r2SCAN gives Pd8AsS2 (C2/m, no. 12) a reflectance (450 nm) of 45 %, a reflectance (550 nm) of 48 %, a reflectance (633 nm) of 49 % and a reflectance (650 nm) of 51 %.
r2SCAN gives intermetallic VMo5 (Cmmm, no. 65) a reflectance (450 nm) of 57 %, a reflectance (550 nm) of 59 %, a reflectance (633 nm) of 60 % and a reflectance (650 nm) of 61 %.
r2SCAN gives calcium magnesium rhodium antimonide (Ca2MgRh4Sb3) (P-4m2, no. 115) a reflectance (450 nm) of 45 %, a reflectance (550 nm) of 56 %, a reflectance (633 nm) of 55 % and a reflectance (650 nm) of 56 %.
r2SCAN predicts that calcium palladium antimonide (CaPd5Sb3) (Cmcm, no. 63) has a reflectance (450 nm) of 45 %, a reflectance (550 nm) of 56 %, a reflectance (633 nm) of 60 % and a reflectance (650 nm) of 61 %.
r2SCAN predicts that intermetallic Au3In2 (P-3m1, no. 164) has a reflectance (450 nm) of 74 %, a reflectance (550 nm) of 70 %, a reflectance (633 nm) of 73 % and a reflectance (650 nm) of 74 %.
r2SCAN predicts that Ba2Zn6Ga3 (P-62m) has a reflectance (450 nm) of 50 %, a reflectance (550 nm) of 57 %, a reflectance (633 nm) of 61 % and a reflectance (650 nm) of 60 %.
r2SCAN gives zirconium gold nitride (Zr3AuN) (Pm-3m, no. 221) a reflectance (450 nm) of 55 %, a reflectance (550 nm) of 51 %, a reflectance (633 nm) of 51 % and a reflectance (650 nm) of 51 %.
r2SCAN predicts that zirconium zinc arsenide (Zr6Zn23As) (Fm-3m, no. 225) has a reflectance (450 nm) of 52 %, a reflectance (550 nm) of 52 %, a reflectance (633 nm) of 53 % and a reflectance (650 nm) of 54 %.